DFT results

We ran r2SCAN+rVV10 on Sn2GeS5Se (space group P3m1) (on the lattice of Sn2PtS5Se) and found that its average nearest-neighbor distance is 2.548 Å and its average distance from the Ge site to its 6 nearest neighbors is 2.481 Å. When ScNbO4 (space group F-43m) (on the lattice of AlNbO4) is calculated with r2SCAN, the average nearest-neighbor distance is 1.771 Å and the average distance from the Sc site to its 4 nearest neighbors is 1.821 Å. We ran PBEsol on ScIrSi3 (space group I4mm, tetragonal) (in the YIrSi3 lattice) and found that its average nearest-neighbor distance is 2.465 Å and its average distance from the Sc site to its 17 nearest neighbors is 3.198 Å. We ran r2SCAN on Ta2ZrN3 (space group P6_3/mmc, hexagonal) (in the Ta2NbN3 lattice) and found that its average nearest-neighbor distance is 2.202 Å and its average distance from the Zr site to its 6 nearest neighbors is 2.305 Å. We ran PBEsol on ScIn2AlN4 (space group R-3m, rhombohedral) ((0001) in-plane biaxial strain of +3.6%, no out-of-plane cell relaxation) and found that its average nearest-neighbor distance is 2.256 Å, its shortest bond length from Sc to its first coordination sphere is 2.264 Å and its longest Sc bond length in the first coordination shell is 2.264 Å. When cadmium tin phosphide (space group I-42d, tetragonal) (in the CdGeP2 lattice) is calculated with r2SCAN, the average nearest-neighbor distance is 2.437 Å and the average distance from the Sn site to its 4 nearest neighbors is 2.428 Å. We ran HSE06 on LaNiBi (space group F-43m, cubic) (shear strain of +1.2% between the [001] and [110] directions) and found that its average nearest-neighbor distance is 2.879 Å, its shortest bond length from Bi to its first coordination sphere is 2.875 Å and its longest Bi bond length in the first coordination shell is 2.917 Å. When B1 lead selenide (shear strain of +2.25% between the [110] and [001] directions) is calculated with r2SCAN+rVV10, the average nearest-neighbor distance is 3.070 Å, the shortest bond length from Se to its first coordination sphere is 3.070 Å and the longest Se bond length in the first coordination shell is 3.070 Å. We ran HSE06 on vacancy-ordered double perovskite Cs2PbCl6 (space group Fm-3m) (on the lattice of Cs2GeCl6) and found that its average nearest-neighbor distance is 2.788 Å and its average distance from the Pb site to its 6 nearest neighbors is 2.524 Å. When In2C3N6 (space group C2/m, monoclinic) (in the Y2C3N6 lattice) is calculated with r2SCAN, the average nearest-neighbor distance is 1.430 Å and the average distance from the In site to its 7 nearest neighbors is 2.424 Å. When GaPSSe3 (space group P1, triclinic) ((001) in-plane biaxial strain of +1.5%, no out-of-plane cell relaxation) is calculated with r2SCAN, the average nearest-neighbor distance is 2.184 Å, the shortest bond length from Se to its first coordination sphere is 2.219 Å and the longest Se bond length in the first coordination shell is 2.434 Å. When PdNi2Ga (space group P4/mmm, tetragonal) ((110) in-plane biaxial strain of +1.6%, no out-of-plane cell relaxation) is calculated with r2SCAN, the average nearest-neighbor distance is 2.580 Å, the shortest bond length from Ga to its first coordination sphere is 2.580 Å and the longest Ga bond length in the first coordination shell is 2.634 Å. When KNa2Hg3SbP (space group R3m, rhombohedral) (in the KNa2Au3SbP lattice) is calculated with r2SCAN, the average nearest-neighbor distance is 2.835 Å and the average distance from the Hg site to its first coordination shell is 2.605 Å. When CsK2OCl (space group P4/mbm, tetragonal) (in the RbK2OCl lattice) is calculated with PBEsol, the average nearest-neighbor distance is 2.761 Å and the average distance from the Cs site to its 2 nearest neighbors is 2.751 Å. When Mn2CoIn (space group F-43m) (-1.5% biaxial strain in the (111) plane, other dimensions held) is calculated with r2SCAN (remark: not the ground state), the average nearest-neighbor distance is 2.631 Å, the shortest bond length from In to its first coordination sphere is 2.641 Å and the longest In bond length in the first coordination shell is 2.657 Å. When La2AlSi2 (space group Immm) (on the lattice of Y2AlSi2) is calculated with r2SCAN, the average nearest-neighbor distance is 2.702 Å and the average distance from the La site to its 15 nearest neighbors is 3.289 Å. We ran r2SCAN on ZrTaW2Ge2 (space group P4mm, tetragonal) (in the ZrTaV2Ge2 lattice) and found that its average nearest-neighbor distance is 2.619 Å and its average distance from the W site to its 8 nearest neighbors is 2.629 Å. When Hg4S2SeTe (space group Cm, monoclinic) is calculated with PBEsol (remark: doubtful), the average nearest-neighbor distance is 2.592 Å, the unit-cell parameter a is 15.93 Å and the c lattice constant is 7.431 Å. We ran r2SCAN on TaWMo2As4 (space group Amm2, orthorhombic) (in the TaWMo2P4 lattice) and found that its average nearest-neighbor distance is 2.468 Å and its average distance from the As site to its 6 nearest neighbors is 2.474 Å. When ordered Hf0.5Ti0.5O2 (space group I4_1/amd, tetragonal) (in the HfSiO4 lattice) is calculated with r2SCAN, the average nearest-neighbor distance is 1.783 Å and the average distance from the Ti site to its 4 nearest neighbors is 1.737 Å. We ran r2SCAN on VSe (space group P63/mmc) (+2% uniaxial strain along [0001], other dimensions held) (remark: not the ground state) and found that its average nearest-neighbor distance is 2.699 Å, its shortest bond length from Se to its first coordination sphere is 2.699 Å and its longest Se bond length in the first coordination shell is 2.699 Å. When Ti8Mo2NiPt (space group I4/mmm) (+1.5% biaxial strain in the (100) plane, other dimensions held) is calculated with PBEsol, the average nearest-neighbor distance is 2.677 Å, the shortest bond length from Ti to its first coordination sphere is 2.674 Å and the longest Ti bond length in the first coordination shell is 3.266 Å. When BaCa2MgO (space group P4/mmm, tetragonal) (in the BaSr2MgO lattice) is calculated with PBEsol, the average nearest-neighbor distance is 2.840 Å and the average distance from the Ca site to its 2 nearest neighbors is 2.564 Å. We ran r2SCAN on CaMgGa3 (space group I-4m2) (on the lattice of CaZnGa3) and found that its average nearest-neighbor distance is 2.624 Å and its average distance from the Mg site to its 4 nearest neighbors is 2.597 Å. We ran r2SCAN on GaRhF6 (space group R-3, rhombohedral) (in the InRhF6 lattice) and found that its average nearest-neighbor distance is 1.925 Å and its average distance from the Ga site to its 6 nearest neighbors is 1.914 Å. When AuInSTe (space group I2_12_12_1, orthorhombic) (in the AgInSTe lattice) is calculated with r2SCAN, the average nearest-neighbor distance is 2.607 Å and the average distance from the Au site to its 4 nearest neighbors is 2.661 Å. We ran r2SCAN on ZnLaPt2Al2 (space group P-3m1, trigonal) (in the MgLaPt2Al2 lattice) and found that its average nearest-neighbor distance is 2.711 Å and its average distance from the Zn site to its 12 nearest neighbors is 2.847 Å. We ran r2SCAN on In3Ga2AsSb4 (space group R3m, rhombohedral) (in the In3Al2AsSb4 lattice) and found that its average nearest-neighbor distance is 2.671 Å and its average distance from the Ga site to its 4 nearest neighbors is 2.673 Å. When Lu2ZrN3 (space group P-3m1) (on the lattice of Y2ZrN3) is calculated with r2SCAN, the average nearest-neighbor distance is 2.371 Å and the average distance from the Lu site to its 6 nearest neighbors is 2.408 Å. When Pd2AgSn (space group P4/mmm, tetragonal) (in the Au2AgSn lattice) is calculated with r2SCAN, the average nearest-neighbor distance is 2.858 Å and the average distance from the Pd site to its 10 nearest neighbors is 2.950 Å. When NbCu2Pt (space group P4/mmm, tetragonal) (in the NbRu2Pt lattice) is calculated with r2SCAN, the average nearest-neighbor distance is 2.746 Å and the average distance from the Cu site to its 12 nearest neighbors is 2.754 Å. We ran HSE06 on Hf3TiRh4P4 (space group P-43m) (on the lattice of Hf3TiRh4As4) and found that its average nearest-neighbor distance is 2.568 Å and its average distance from the P site to its 4 nearest neighbors is 2.591 Å.